Calculated properties

compound  symmetry  case  theory  remark  magnetization M [Bohr magnetons per atom]
FeCo5Ga4  P4/mmm  -  GGA-PBEsol  -  0.54
Fe₈Ag  No. 139  -3.6% biaxial strain in the (001) plane, other dimensions held  GGA-PBEsol  -  1.96
Ag₂Cr₃NbS₈  No. 166  spins parallel  LDA  -  0.59
Ni5Cu3  Cmmm  -  HSE  doubtful: it relaxed to a cell whose proportions differ from the given one's by over 8%  0.48
FeCuS₃  No. 148  -  r²SCAN  -  0.00
Co4PdPt  Cm  -  r²SCAN  -  1.38
Co₆Al  No. 148  at 1.5 GPa  GGA-PBEsol  -  1.30
Li4CrFe3O8  P2/m  -  r²SCAN  -  1.12